Crystal	Symmetry	Case	Theory	Remark	Result
elementary step *PO → *O + *P on the Al/Co-terminated (110) surface of CoAl	-	-	optB88-vdW//rev-vdW-DF2	the same calculation in rev-vdW-DF2 missed its lab check	reaction barrier measured from the adsorbed reactant 0.12 eV
reaction 1/2 [CoCl2]2(g) + Si3H8(g) → CoSi2(s) + SiCl2(g) + 4 H2(g)	-	-	rev-vdW-DF2	this method missed its lab check, putting depositions too far uphill	reaction energy from total electronic energies -2.87 eV; Gibbs reaction energy at 200 °C, all gases at 1 bar each -4.65 eV; Gibbs reaction energy at 300 °C, all gases at 1 bar each -4.97 eV; Gibbs reaction energy at 400 °C, all gases at 1 bar each -5.30 eV
o-HfO2 (Pca21) with 12.5 cation % Al filled layer by layer into adjacent cation planes stacked along [001] and compensating vacancies at 3.12% of the O positions	-	homogeneous switching via polar/spacer layer exchange, stress-free Hf28Al4O62 cell	HSE06 on r2SCAN+rVV10 geometries	not checked against measurements	ferroelectric switching barrier 43.0 meV per formula unit
AlN(10-10), with one NH2 on each top Al and one H on each top N	-	band of the N-C stretch of CH3 bonded to N (mixed with the C-C stretch of CH3 bonded to C; the 2nd highest in wavenumber of 3 such; one mode per cell) at the reacting site after the step N-H* + Hf(NEtMe)4 → N-Hf(NEtMe)3* + HNEtMe, 0.9 nm² cell	rev-vdW-DF2	the product may have lower forms	harmonic vibrational frequency 1024 cm⁻¹
Hf0.5Zr0.5O2 (orthorhombic, (100) orientation) on SiO2 (amorphous)	-	Hf atom (bonded to 7 O at 1.94 to 2.53 Å and 1 H at 2.01 Å; bonded to the added H; 1.5 Å into the orthorhombic Hf0.5Zr0.5O2 from the interface) at interstitial H (charge -1; 3.4 Å into the orthorhombic Hf0.5Zr0.5O2 from the interface) in a stack	PBEsol ΔSCF on HSE06 geometries	atoms' shifts narrowly missed their lab check; one small model of the interface; the alloy is an ordered stand-in; the frozen core made Hf's shifts 21% too large in test molecules	core-level Hf 4f binding-energy shift (relative to the mean line inside the orthorhombic Hf0.5Zr0.5O2 without the defect) -0.48 eV; initial-state part of the Hf 4f shift (relative to the mean line inside the orthorhombic Hf0.5Zr0.5O2 without the defect) -0.44 eV; screening part of the Hf 4f XPS chemical shift, measured from the mean line position within the orthorhombic Hf0.5Zr0.5O2 with the defect absent -0.04 eV
polar Pca2₁ phase of HfO2 with 3.12 cat.% Ca and compensating vacancies on 1.56% of O sites	-	(001) layer strained biaxially by 0%, random alloy modelled by a single Hf31CaO63 SQS, no domain walls, long axis as 1 and polarization direction as 3, fluorite taken as the nonpolar reference	DFT-LDA	not checked against measurements	stiffness coefficient C44 91 GPa; stiffness coefficient C55 93 GPa; stiffness coefficient C66 130 GPa
free pair of neutral cesium and mercury atoms	-	lowest-energy electronic state found	scalar-relativistic r2SCAN	-	E_HOMO at R = 0.9 Å -2.37 eV; E_HOMO at R = 1 Å -2.07 eV; E_HOMO at R = 1.1 Å -2.24 eV; E_HOMO at R = 1.2 Å -2.37 eV; E_HOMO at R = 1.3 Å -2.44 eV; E_HOMO at R = 1.4 Å -2.47 eV
gaseous PhCN	-	name: benzonitrile	binary-encounter-Bethe (BEB) theory on Hartree-Fock orbitals with an ωB97M-V threshold	not checked against measurements	⟨σ_ion v⟩ for Maxwellian electrons at kT_e = 2 eV 3.2e-16 m³/s; ⟨σ_ion v⟩ for Maxwellian electrons at kT_e = 3 eV 2.6e-15 m³/s; ⟨σ_ion v⟩ for Maxwellian electrons at kT_e = 5 eV 1.7e-14 m³/s; ⟨σ_ion v⟩ for Maxwellian electrons at kT_e = 10 eV 9.2e-14 m³/s
pristine Mo(110)	-	reaction Mo(CO)6 → Mo(CO)5* + CO* at a full inhibitor layer of 1-octanethiol (bound by OctSH → C8H17S* + ½ H2; 5.9 per nm²), less one molecule per cell,, A = 1.54 nm², P = 10 Pa	transition-state theory on r2SCAN+rVV10	not checked against measurements; from a constrained structure, not a true saddle; the final products' energy is unknown; the reference layer relaxed to a lower form; the top may be a constrained point on the way into the layer; with estimated vibrations	log10 of the net turnover frequency in s⁻¹ at 150 °C, neglecting competing reactions -43.9; log10 of the net turnover frequency in s⁻¹ at 250 °C, neglecting competing reactions -35.6; log10 of the net turnover frequency in s⁻¹ at 350 °C, neglecting competing reactions -29.9
trigonal Cu2Al3	P-3m1, No. 164	N_i center	r2SCAN meta-GGA	-	ΔV_rel, 180-site supercell 7.9 Å^3; minimum interatomic distance between the defect atom and Al 1.88 angstrom; QTAIM charge of the N defect atom -2.47 e
ScZn2	P63/mmc	-	r2SCAN+rVV10//rev-vdW-DF2	not checked against measurements; counts from a magnetic state of an element, which rev-vdW-DF2 finds nonmagnetic	Gibbs free energy of formation at 200 °C (harmonic approximation) -0.384 eV per atom; Gibbs free energy of formation at 300 °C (harmonic approximation) -0.381 eV per atom; Gibbs free energy of formation at 400 °C (harmonic approximation) -0.377 eV per atom
amorphous InGaZnO4 of low density (4.75 g/cm³)	-	O atom (bonded to 1 In, 1 Ga and 1 Zn; 2.79 Å from the defect) at an O vacancy holding one H (charge +1; as H on metal; the missing O was bonded to 2 In and 1 Ga; nearest metals Ga at 1.8 Å, In at 2.3 Å, In at 2.7 Å, Zn at 3.2 Å and In at 3.5 Å)	HSE06 on r2SCAN geometries	such values missed their lab check; a learned potential made the glass	C_Q (e²qQ/h) of ¹⁷O 5.79 MHz
the reaction Ti(N(CH3)2)3(Cp)* → Ti(CH3NCH2)(N(CH3)2)2(Cp)* + H* on Al-terminated γ-TiAl(110)	-	-	rev-vdW-DF2	this method missed its lab check	reaction barrier measured from the adsorbed reactant 1.04 eV; energy of the activated complex relative to the reactant in the gas phase -0.01 eV
amorphous MoO3 surface bearing 4.1 OH groups per square nanometer, a model of the native oxide on Mo metal	-	reaction Hf(NMe2)4 → Hf(NMe2)3* + NMe2* (Hf(NMe2)4 = tetrakis(dimethylamido)hafnium) at a full inhibitor layer of (dimethylamino)trimethylsilane (bound by SiMe3(NMe2) + H* → SiC3H9* + C2H7N; 2.7 per nm²), less one molecule per cell,, 1.46 nm² of surface per supercell	optB88-vdW//r2SCAN+rVV10	not checked against measurements; one patch of a glass that a learned potential made	E(adsorbed products) − E(separated reactants) -1.34 eV
β-Si3N4 (0001) with surface densities of 6.0 nm⁻² for NH2 and 6.0 nm⁻² for NH	-	N atom (in C3H12HfN3; bonded to 2 H and Hf; one of 2 alike) of the adsorbed product of the step N-Hf(NH2)(NEtMe)2* + NH3 → N-Hf(NH2)2(NEtMe)* + HNEtMe (earlier: Hf(NEtMe)4 binds at N-H and loses NEtMe as HNEtMe, then NH3 replaces the grafted group's NEtMe with NH2, releasing HNEtMe), coverage 0.67 × 10¹⁴ cm⁻²	HSE06 ΔSCF on r2SCAN+rVV10 geometries	not checked against measurements; the product may have lower forms	shift in N 1s core ionisation energy relative to nitrogen attached to 3 H in NH3 gas -4.19 eV
dissociative ionization of gaseous GeOBr2 by electron impact to give rearranged GeOBr⁺, neutral Br and 2 outgoing electrons	-	-	CCSD(T)//ωB97X-D3(BJ)	not checked against measurements	minimum energy thermochemically required for the reaction at 0 K 11.67 eV
free pair of neutral phosphorus and indium atoms	-	lowest potential curve found, separated-atom asymptote set to zero	scalar-relativistic CCSD(T)	not checked against measurements	V(r = 0.6 Å) 796.8 eV; V(r = 0.7 Å) 488.2 eV; V(r = 0.8 Å) 293.6 eV; V(r = 0.9 Å) 178.4 eV; V(r = 1 Å) 111.5 eV; V(r = 1.1 Å) 71.62 eV
gas-phase dissociative electron attachment e⁻ + Mg(NEt2)(OH) → Mg(NEt2)⁻ + OH	-	-	r2SCAN-D4//ωB97X-D3(BJ)	not checked against measurements	minimum energy thermochemically required for the reaction at 0 K 3.60 eV
hexagonal niobium mononitride (NbN)	P-6m2, No. 187	vacancy-assisted ruthenium migration, substitutional on the Nb site, paired with V_Nb	r2SCAN meta-GGA	-	q_Bader(Ru) at the transition state 0.43 e; Ru magnetic moment at the saddle point 0.0 Bohr magnetons; defect relaxation volume in the saddle-point configuration -2.3 Å^3; closest Ru-N contact in the saddle-point configuration 2.16 angstrom; closest Ru-Nb contact in the saddle-point configuration 2.66 angstrom
the gas-phase reaction [In(vinyl)3]2 → 2 In(vinyl)3	-	-	r2SCAN-D4//PBE0-D3(BJ)	not checked against measurements	heat of dissociation at 298 K 83.3 kJ mol⁻¹
monoclinic ZrO2	P21/c	interstitial H, charge 0, spin 1/2, about C1 symmetry, nucleus: Zr with 7 O at 2.08 to 2.26 Å, 3.24 Å from the atom with the most spin	HSE06 hybrid DFT	this charge is never the stable one	spin density integrated over the atom's Voronoi cell 0.149 electrons; net s-electron spin within the atom's projector augmented-wave sphere 0.008 electrons; atomic p spin population ρp (PAW sphere) 0.001 electrons; d-projected spin magnetization within the atom's PAW sphere 0.103 electrons; f-electron spin density integrated over the atomic PAW sphere 0.001 electrons
otherwise H-terminated Si0.75Ge0.25(001)-(2×1), coherently strained to Si (−1.0% strain)	-	reaction Ge2H6(g) → GeH3* + GeH3* (dissociative adsorption; GeH3 goes to the Ge atom and GeH3 to the Si atom) at the two atoms of one dimer (bare Si and bare Ge), slab model with a 2.36 nm² lateral cell	r2SCAN+rVV10	not checked against measurements; one random arrangement of the alloy; other bonds change too; the product isn't quite the equation's	overall reaction energy, from the separated reactants to the product -1.05 eV
atomic C adsorbed on N-terminated ε-TaN(10-11)	-	-	optB88-vdW//rev-vdW-DF2	the same calculation in rev-vdW-DF2 missed its lab check	E_f (vs. CH4(g), H2(g)) 1.68 eV
amorphous 2:1:2 indium-gallium-zinc oxide	-	O atom (neighbours Zn at 1.96 Å (which has 4 O), In at 2.15 Å (5 O), In at 2.16 Å (6 O), In at 2.25 Å (6 O)), sample 4, generated by quenching, no defect introduced	HSE06 ΔSCF on r2SCAN geometries	not checked against measurements; a learned potential made the glass	O 1s XPS binding energy shift vs. the mean over O atoms in the defect-free film -0.02 eV